Q: What does HLE17 give for Cd2MgSSe2(100) [Imm2, orthorhombic] (12.6 Å slab)?
A: The EA is 4.79 eV.

Q: What does PBEsol give for Zn2CdS3(11-20) [R3m, rhombohedral] (3.9 Å slab)?
A: The IP is 6.16 eV.

Task: estimate the HSE06 result for CuPdP2O7 [C2, monoclinic] (remark: not the ground state).
Answer: highest spin magnetic moment among all atomic sites 0.807 Bohr magnetons

Q: What does PET-OMat-S (machine-learned potential) give for Ga2ZnAu2(0001) [P-3m1, trigonal] (15.8 Å slab)?
A: The surface energy is 0.45 J/m².

Task: estimate the rev-vdW-DF2 result for IrMnCl6 [C2, monoclinic].
Answer: total magnetic moment per atom 0.50 Bohr magnetons per atom

Q: What does HSE06 give for B_C (next to 6 Zr) in ZrTaCSn [P-3m1, trigonal] (site fraction 1/8)?
A: The density of states within about 0.4 eV of the Fermi energy is 0.308 states/eV per atom.

Task: estimate the PET-OMat-S (machine-learned potential) result for Rh_Au in Au (gold) (site fraction 1/27).
Answer: ΔE_sub 0.23 eV

Task: estimate the r2SCAN result for ordered Ge0.4Si0.6 [Imma, orthorhombic].
Answer: cell length a 3.910 Å, lattice parameter b 3.912 Å and cell length c 27.57 Å

Q: What does optB88-vdW give for ordered Sc0.5Al0.5N(11-20) [P3m1, trigonal] (5.0 Å slab) (remark: doubtful: it includes the strain energy of another functional's geometry)?
A: The surface energy is 1.96 J/m².

Task: estimate the r2SCAN result for Ir_Mg in rock salt magnesium selenide (site fraction 1/16).
Answer: total spin magnetic moment of the cell 0.999 Bohr magnetons and highest spin magnetic moment among all atomic sites 0.599 Bohr magnetons

Q: What does SevenNet-l3i5 (machine-learned potential) give for the (0001) surface of WCuAl [P3112] (10.6 Å film)?
A: The surface energy is 2.21 J/m².

Task: estimate the PBEsol result for La6PAs5(010) [C2/m, monoclinic] (12.9 Å slab).
Answer: density of states within about 0.2 eV of the Fermi energy 0.254 states/eV per atom

Q: What does PBEsol give for Cd2Mg2S3Te(11-20) [R3m, rhombohedral] (6.3 Å slab)?
A: The IP is 5.73 eV.

Q: What does PBEsol give for Co4Pt2Cu [R-3m] (remark: without LO-TO splitting)?
A: The highest-frequency Γ mode without LO–TO splitting is 296 cm⁻¹.

Q: What does HLE17 give for neutral Vac_Zn (site 4 of 5) in Zn7MgSSe7 [Cm, monoclinic] (32-atom supercell)?
A: The highest spin magnetic moment among all atomic sites is 0.355 Bohr magnetons.

Q: What does r2SCAN give for the (0001) surface of Au2Sb [P63/mmc] (4.3 Å film)?
A: The calculated bandgap is 0.00 eV.

Task: estimate the PBEsol result for N_S (5-fold site) in Co8RhS8 [I4/mmm, tetragonal] (site fraction 1/16).
Answer: density of states within about 0.4 eV of the Fermi energy 0.486 states/eV per atom

Task: estimate the LDA result for a thin film exposing the (001) face of AlW (approximately 11 Å thick, with Ga on the outermost Al sites) (remark: doubtful).
Answer: density of states within about 0.2 eV of the Fermi energy 0.548 states/eV per atom

Q: What does rVV10 give for Mn_Ga in hexagonal gallium(II) sulfide (site fraction 1/16)?
A: The ΔE_sub is 1.13 eV.

Q: What does BEEF-vdW give for ordered PbSe0.8Te0.2 [I4/mmm, tetragonal]?
A: The calculated minimum direct band gap is 0.397 eV.

Task: estimate the r2SCAN result for ZnPt3V2(110) [P4/mmm, tetragonal] (7.7 Å slab).
Answer: surface energy 2.48 J/m²

Task: estimate the r2SCAN+rVV10 result for PdFe2Ti3(110) [P4/mmm, tetragonal] (4.1 Å slab).
Answer: calculated bandgap 0.00 eV

Q: What does r2SCAN give for Al4SrBaS8 [C222, orthorhombic]?
A: The formation energy is -1.73 eV/atom.

Task: estimate the PBEsol result for SnTi3C [Pm-3m, cubic].
Answer: incompressibility 162 GPa

Q: What does rVV10 give for a sheet of YSiTe3 [P-31m] (2 layers)?
A: The harmonic mean of the directional hole effective masses is 0.244 m0.

Task: estimate the vdW-DF-cx result for Sn_Sb in Ca3NSb [P63/mmc, hexagonal] (site fraction 1/6) (remark: doubtful).
Answer: total spin magnetic moment of the cell 0.001 Bohr magnetons and highest spin magnetic moment among all atomic sites 0.000 Bohr magnetons

Task: estimate the HSE06 result for ordered ZrIn0.5Al0.5(110) [Pmmm, orthorhombic] (7.5 Å slab).
Answer: workfunction 4.13 eV

Q: What does r2SCAN give for a neutral Hf vacancy (site 1 of 5) in Hf5ZrC3N3 [P3m1] (36-atom cell)?
A: The average nearest-neighbor outward relaxation at the defect site is 0.136 Å and the maximum host-atom displacement Δr_max is 0.148 Å.

Task: estimate the r2SCAN result for neutral Vac_Pd (site 2 of 5) in AgPd12Hf3 [P4/mmm, tetragonal] (32-atom supercell).
Answer: average nearest-neighbor outward relaxation at the defect site -0.015 Å and maximum host-atom displacement Δr_max 0.025 Å

Q: What does vdW-DF3-opt2 give for RuWNb2O8(010) [Cmmm, orthorhombic] (6.9 Å slab)?
A: The workfunction is 5.15 eV.

Task: estimate the PET-OMat-S (machine-learned potential) result for neutral N_i in Ni2RuSc5 [I4/mcm, tetragonal] (pure-element reservoirs, 32-atom supercell).
Answer: energy of formation -2.21 eV

Q: What does PBEsol+DMFT give for Rh_Mg in antifluorite magnesium germanide [Fm-3m, cubic] (Rh doping level: 6.25%)?
A: The largest paramagnetic-state d-shell local moment at long times is 0.133 Bohr magnetons and the max. instantaneous d moment is 1.131 Bohr magnetons.